Computed values

BaSrZrTaO6 (F-43m, #216) | r2SCAN+D3(BJ)-ATM | DOS near E_F (about ±0.4 eV) 0.191 states/eV per atom
PtPd3Al3Ge (R3), Cu substituting for Pd, 1 in 12 | HSE06 | DOS near E_F (about ±0.4 eV) 0.239 states/eV per atom
Ca2CuGa3Al4 (P-4m2), neutral Ga vacancy (5-fold site), 30-atom cell | LDA | DOS near E_F (about ±0.4 eV) 0.333 states/eV per atom
A15 Ta3Sn, Ta-site Ag (Ag_Ta), 1 out of 24 | HISS | DOS near E_F (about ±0.4 eV) 0.557 states/eV per atom
Y8C4Bi (C2/m), neutral C vacancy (site 2 of 2), 26-atom cell | OFR2 | DOS near E_F (about ±0.4 eV) 0.838 states/eV per atom
Mn2PtNi5 (Pbam, #55), Pt-site Ga (Ga_Pt), 1 out of 4 | r2SCAN | DOS near E_F (about ±0.4 eV) 0.598 states/eV per atom | spin polarization P close to the Fermi level -26.57 % | highest spin moment of any atom 3.707 Bohr magnetons
Hf2MoN3 (P-6m2, #187), neutral N-site vacancy (V_N) (site 2 of 3), 48-atom supercell | r2SCAN+D3(BJ) | DOS near E_F (about ±0.4 eV) 0.481 states/eV per atom
Sr2AuBi (P4/mmm) | r2SCAN+SOC | DOS near E_F (about ±0.4 eV) 0.329 states/eV per atom
Ti2ZnN MAX phase | LDA | DOS near E_F (about ±0.4 eV) 0.563 states/eV per atom
Y2Pt3CuGe4 (P-4m2, #115), neutral Y-site vacancy (V_Y), 30-atom supercell | r2SCAN | DOS near E_F (about ±0.4 eV) 0.431 states/eV per atom
Ni3GeSi2 (P2_1/m, #11), neutral Ge-on-Ni antisite defect (Ge_Ni) (next to 1 Ge, 4 Ni and 5 Si), 24-atom supercell | PBEsol | DOS near E_F (about ±0.4 eV) 0.423 states/eV per atom
Ti3TaRu4 (P4/mmm, #123), neutral Ta-on-Ti antisite defect (Ta_Ti) (8-fold site), 32-atom supercell | r2SCAN | DOS near E_F (about ±0.4 eV) 0.668 states/eV per atom
Ti2Rh (I4/mmm), Si substituting for Ti, 1 in 18 | r2SCAN+SOC | DOS near E_F (about ±0.4 eV) 0.586 states/eV per atom
Th3P4-type Pa3As4, neutral As-site vacancy (V_As), 28-atom supercell | r2SCAN+SOC | DOS near E_F (about ±0.4 eV) 1.973 states/eV per atom
UTcC2 (Pnma, #62), C-site N (N_C) (next to 2 Tc and 4 U), dopant: N, 12.5% | LDA | DOS near E_F (about ±0.4 eV) 1.172 states/eV per atom
CoSn4 (I41/acd) | PBEsol | DOS near E_F (about ±0.4 eV) 0.439 states/eV per atom
Na2NiH4 (I4/mmm), neutral Na vacancy, 35-atom cell | HSE06 | DOS near E_F (about ±0.4 eV) 0.108 states/eV per atom
B2 CoAl (Pm-3m), Ge substituting for Co, 1 in 16 | r2SCAN | DOS near E_F (about ±0.4 eV) 0.383 states/eV per atom | spin polarization P close to the Fermi level 28.97 % | total magnetization of the cell 5.97 Bohr magnetons | highest spin moment of any atom 0.673 Bohr magnetons
Sc5Si3 (P6_3/mcm, #193), Sc-site Bi (Bi_Sc) (8-fold site), dopant: Bi, 5% | HSE12s | DOS near E_F (about ±0.4 eV) 0.469 states/eV per atom
Y2Fe3Si (P6_3/mmc, #194) | PBEsol | DOS near E_F (about ±0.4 eV) 0.875 states/eV per atom | spin polarization P close to the Fermi level -20.58 % | polycrystalline shear modulus in the Voigt-Reuss-Hill approximation 65.28 GPa | VRH-averaged elastic modulus E 167.3 GPa | elastic constant C11 237.3 GPa | elastic constant C12 88.12 GPa
Sc4Hf4BiAs3 (I4mm, #107) | HSE06 | DOS near E_F (about ±0.4 eV) 0.551 states/eV per atom
Ti (P6/mmm), W substituting for Ti (11-fold site), 1 in 48 | r2SCAN | DOS near E_F (about ±0.4 eV) 1.071 states/eV per atom
InSn3 (I4/mmm, #139), In-site Cd (Cd_In), 1 out of 9 | HSE03 | DOS near E_F (about ±0.4 eV) 0.486 states/eV per atom
IrSn (P-3m1, #164) | optPBE-vdW | DOS near E_F (about ±0.4 eV) 0.432 states/eV per atom
Ta3B2 (P4/mbm), In substituting for Ta (12-fold site), 1 in 18 | r2SCAN | DOS near E_F (about ±0.4 eV) 0.278 states/eV per atom
ZnIn2 (Fm-3m, #225) | HSE06 (remark: doubtful) | DOS near E_F (about ±0.4 eV) 0.283 states/eV per atom
W3P (C2, #5) | r2SCAN | DOS near E_F (about ±0.4 eV) 0.570 states/eV per atom
La4SnSb2 (I-42d, #122) | HSEsol | DOS near E_F (about ±0.4 eV) 0.778 states/eV per atom
CrRhNi2 (P4/mmm, #123), Cr-site Fe (Fe_Cr), 1 out of 8 | PBEsol | DOS near E_F (about ±0.4 eV) 1.238 states/eV per atom | spin polarization P close to the Fermi level 37.53 % | total magnetization of the cell 14.28 Bohr magnetons | highest spin moment of any atom 2.975 Bohr magnetons
Sc5ZrRu6 (C2/m, #12), Sc-site Ta (Ta_Sc) (site 3 of 3), 1 out of 10 | r2SCAN | DOS near E_F (about ±0.4 eV) 0.645 states/eV per atom
La3RuTe (C2/m, #12), Te-site Br (Br_Te), 1 out of 6 | PBEsol | DOS near E_F (about ±0.4 eV) 0.739 states/eV per atom
V11Ir (C2/m, #12), neutral vanadium-site vacancy (v_V) (site 4 of 5), 24-atom supercell | r2SCAN+SOC | DOS near E_F (about ±0.4 eV) 1.236 states/eV per atom